[r2SCAN+rVV10] ordered WSe0.25S1.75 (Cm), -3% biaxial strain parallel to (100), zero out-of-plane strain: harmonic mean of the directional hole effective masses = 0.784 mₑ
[GGA-PBE] LaCr12C6 (R-3m): highest spin magnetic moment among all atomic sites = 0.000 μB
[PBE+D3] rhombohedral Sb (R-3m), +2% biaxial strain in the (0001) plane, other dimensions held (remark: doubtful): density of states N(E) averaged over approximately EF ± 0.2 eV = 0.064 states/eV per atom
[GGA-PBE] ScInAlN3 (P3m1), +5.4% shear deformation between [1-100] and [0001]: average electron effective mass = 0.48 mₑ
[HSEsol] Be3CuO4 (Amm2): highest spin magnetic moment among all atomic sites = 0.728 μB
[r2SCAN meta-GGA] Hf2VCN2 (Imm2), -3% biaxial strain in the (010) plane (remark: not the ground state; doubtful): maximum distance from Hf to its first-shell neighbors = 2.263 Å, εzz (z normal to the (010) plane) = 1.508 %
[GGA-PBE] ordered ZnS0.5Te0.5 (P-4m2), -2.25% biaxial strain parallel to (110), zero out-of-plane strain: harmonic mean of the directional hole effective masses = 0.240 mₑ, strain energy = 10.16 meV/atom, half-trace of the in-plane stress tensor (compression negative) = -2.914 GPa
[SevenNet-l3i5+D3(BJ) (machine-learned potential)] nevskite (BiSe), -0.8% (0001) biaxial strain: strain energy = 0.549 meV/atom, half-trace of the in-plane stress tensor (compression negative) = -0.387 GPa